Computed values

r²SCAN+U gives BiCuO2 (space group P21/m) a bulk modulus of 47 GPa.

r2SCAN meta-GGA gives monoclinic BeSiPON3 (space group No. 11) (temperature: 300, grain: 20) a lattice thermal conductivity along c at 300 K by the Boltzmann equation in r2SCAN of 71.94 W/(m K).

the bands' velocities (r²SCAN, with PBEsol's spin-orbit correction) gives hexagonal LiHf3B8 (space group No. 191) (spin-orbit: if heavy) a plasma energy in r2SCAN, with any correction for spin-orbit coupling of 3.83 eV.

r2SCAN meta-GGA predicts that tetragonal NdB2C2 (space group No. 127) has a density of 5.69 g/cm³, an energy above competing phases of -94 meV/atom and a states at Fermi level of 0.18 per eV per atom.

r²SCAN's bands fitted to HSE06's (with spin-orbit coupling) predicts that AgCu2Sc3Se6 (space group C2/m) has a band gap of the bands used, in HSE06 with spin-orbit coupling of 1.62 eV.

phonons alone in r²SCAN, at 300 K predicts that hexagonal V2MoC3 (space group No. 194) (spin-orbit: if heavy) has a phonon-limited resistivity at 300 K of 21.96 μΩ cm and a mean free path of electrons at 300 K in r2SCAN, with any correction for spin-orbit coupling of 9.0 nm.

r2SCAN meta-GGA gives hexagonal NbBeSi (space group No. 194) a calculated band gap of 0.00 eV.

r²SCAN+rVV10 gives tetragonal Li2BaGeSe4 (space group No. 121) a formation energy of -1.34 eV/atom.

r2SCAN meta-GGA predicts that the (100) surface of ZrNb7 (space group P4/mmm) has a surface energy of 2.04 J/m2.

DFT (PBEsol) gives rhombohedral Sc2NbMo2C4H (space group No. 166) a density of 6.47 g/cm³, an energy above competing phases of 94 meV/atom and a states at Fermi level of 0.43 per eV per atom.

r2SCAN meta-GGA predicts that rhombohedral TaNbO3F3(01-15) surface (space group No. 160) has a surface energy of 0.84 J/m2.

DD-r²SCANH with spin-orbit coupling predicts that monoclinic CsRbHfO3 (space group No. 11) has a calculated band gap of 6.91 eV.

r²SCAN+rVV10 gives rhombohedral La2TeI2 (space group No. 166) a spin polarisation of the current, negative for the minority spin of 0.00 %, a root-mean-square Fermi velocity of 4.55 10⁵ m/s, a lowest plasma frequency of any direction of 0.22 eV, a resistivity times mean free path of 33.6 10⁻¹⁶ Ω m², a resistivity times mean free path, along the best axis of 22.4 10⁻¹⁶ Ω m² and a highest plasma frequency of any direction of 3.28 eV.

Boltzmann equation in PET-MAD, on a structure that the potential relaxed and DFT didn't gives trigonal YSi3O (space group No. 164) (temperature: 300) a share of the lattice thermal conductivity that is tunnelling between modes at 300 K by the Boltzmann equation in a learned potential of 0.76 %, a share of the heat-carrying phonons' scattering that is by four-phonon collisions at 300 K by the Boltzmann equation in a learned potential of 4.3 %, a free path beyond which half of the heat is carried at 300 K by the Boltzmann equation in a learned potential of 43.8 nm, a lattice thermal conductivity along a at 300 K by the Boltzmann equation in a learned potential of 25.92 W/(m K), a lattice thermal conductivity along b at 300 K by the Boltzmann equation in a learned potential of 25.92 W/(m K) and a lattice thermal conductivity along c at 300 K by the Boltzmann equation in a learned potential of 8.42 W/(m K).

r²SCANh predicts that tetragonal Sr2Si(CN2)4 (space group No. 121) (remark: without LO-TO splitting) has a highest zone-center phonon of 2206 cm-1.

DD-r²SCANH with spin-orbit coupling predicts that hexagonal CaIn2P2 (space group No. 194) has a calculated band gap of 1.31 eV.

r2SCAN meta-GGA gives rhombohedral ZnSc8Ti9N18 (space group No. 166) a formation energy of -1.93 eV/atom.

DFT (PBEsol) predicts that antifluorite diiridium phosphide(111) surface has a surface energy of 2.20 J/m2.

r2SCAN meta-GGA predicts that rhombohedral Ca7Si16O39 (space group No. 146) has an electronic permittivity of 2.27, a lowest optical vibration at Γ of 47 cm⁻¹ and a highest vibration at Γ, with the longitudinal shift of 1266 cm⁻¹.

r2SCAN meta-GGA predicts that trigonal La3Al2I4 (space group No. 164) has a formation energy of -1.30 eV/atom.

r2SCAN meta-GGA predicts that orthorhombic BaBi4Sn4O15 (space group No. 36) has a magnetic moment of 0.00 μB/atom.

r2SCAN meta-GGA predicts that orthorhombic Be5Si2N6 (space group No. 25) has a density of 3.09 g/cm³, an energy above competing phases of 42 meV/atom and a cohesive energy of 5.68 eV/atom.

r2SCAN meta-GGA predicts that GeBrF (space group Pna21) has a bulk modulus of 9 GPa.

HSE06 hybrid DFT gives NaCl-type calcium telluride a calculated least direct gap of 3.53 eV.

DFT (PBEsol) gives hexagonal TiNbN2(10-10) surface (space group No. 194) a surface energy of 2.16 J/m2.

r2SCAN meta-GGA gives orthorhombic ZrSn2O6 (space group No. 65) a formation energy of -2.47 eV/atom.

DD-RSH-CAM with spin-orbit coupling gives triclinic CsZnVO4·H2O (space group No. 1) a calculated excess of the least direct gap over the band gap by DD-RSH-CAM of 0.06 eV.

r2SCAN meta-GGA gives the (110) surface of AgNbO3 (space group C2/m) a surface energy of 0.53 J/m2.

DD-r²SCANH with spin-orbit coupling gives tetragonal CuMg2ScTe4 (space group No. 121) a calculated band gap of 2.76 eV.

r2SCAN meta-GGA predicts that triclinic Tl2Ba2Bi2Mg11F34 (space group No. 2) has a volume of 13.0 Å³/atom.

r²SCAN+rVV10 predicts that rhombohedral K2Cu3Se2Br (space group No. 166) has a calculated band gap of 1.46 eV.

r2SCAN meta-GGA predicts that tetragonal ZnSiS3 (space group No. 136) has a magnetic moment of 0.00 μB/atom.